Si4C3Sn in R3m, no. 160 by DFT (PBEsol) -> density of states within about 0.2 eV of the Fermi level 0.136 states/eV per atom, shear modulus (Hill average) 77.04 GPa, Young's modulus (Hill average) 196.0 GPa, elastic constant C11 244.5 GPa, elastic constant C12 59.19 GPa, elastic constant C13 91.46 GPa
TaPt2, thin film exposing the (001) face, thickness ~10 Å, Ni replacing the outermost Pt atoms by HSE06 hybrid DFT -> density of states within about 0.2 eV of the Fermi level 0.483 states/eV per atom